First-principles data

crystal & space group & system & theory & remark & result \\
\hline
MgIr2Zn6 & R-3m & - & DFT-PBEsol & - & electronic density of states near the Fermi level (within about 0.2 eV) 0.280 states/eV per atom; G_VRH 67.39 GPa; Hill-averaged Young's modulus 176.0 GPa; c11 254.0 GPa; c12 127.2 GPa; c13 74.50 GPa \\
(100) orthorhombic CoLaSr surface & Cmcm & slab thickness = 7.8 Å & hybrid DFT (HSE06) & - & electronic density of states near the Fermi level (within about 0.2 eV) 0.717 states/eV per atom; spin polarization ratio near the Fermi energy -11.13 %; maximum spin magnetic moment on a single atom 1.985 μB \\
cubic SnHgCa2 & Fm-3m & cadmium incorporated on the mercury sublattice, 1/8 substitution & DFT (r2SCAN) & - & computed highest occupied to lowest unoccupied eigenvalue gap 0.000 eV \\
(110) tetragonal Zn5AuPd4 surface & P4/mmm & slab thickness = 4.1 Å & hybrid DFT (HSE06) & - & work function φ 4.48 eV \\
tetragonal Al4Mn2Sc & I4/mmm & - & MS1 & - & net magnetization 0.55 Bohr magnetons per atom \\
trigonal K2Fr4I5Cl & P-3m1 & - & hybrid DFT (HSE06) & - & volume 53.7 Å3/atom \\
stannite SnCdCu2Se4 & I-42m & tungsten incorporated on the tin sublattice, 1/4 substitution & DFT-PBEsol & doubtful: the moment doesn't fit the electron count, so bands are partly filled on this k-mesh & total spin magnetic moment of the cell 0.518 μB; maximum spin magnetic moment on a single atom 0.320 μB \\
(10-10) hexagonal In3CoSc3Ge2 surface & P-62m & slab thickness = 18.2 Å & DFT-PBEsol & - & surface energy σ 1.09 J/m² \\
Mg2Si3O8 & C2/m & - & optB88-vdW & - & hole effective mass m_h* harmonically averaged over directions 3.043 m_0 \\
Fe3PtNi2 & Cmmm & (100) surface, 7.2 Å film & DFT-PBEsol & - & electronic density of states near the Fermi level (within about 0.2 eV) 1.033 states/eV per atom; spin polarization ratio near the Fermi energy -68.63 %; maximum spin magnetic moment on a single atom 3.006 μB \\
tetragonal Ni3Co2Si10 & I4/mmm & germanium incorporated on the silicon sublattice (site 1 of 3), 5% Ge-doped & DFT (r2SCAN) & - & electronic density of states near the Fermi level (within about 0.4 eV) 0.161 states/eV per atom \\
monoclinic AlAgSeSO8 & Cm & - & CAM-B3LYP & doubtful: it includes the strain energy of another functional's geometry & AgAlSe2O8–AgAlS2O8 mixing energy (C2/m endmembers as reference) 8.244 meV atom⁻¹ \\